Computed values

formula	symmetry	case	functional	calculated bandgap energy [eV]
ScTi$_2$PtN	I4/mcm	(1 0 0) surface, 11.4 Å film	HSE06 hybrid DFT	0.0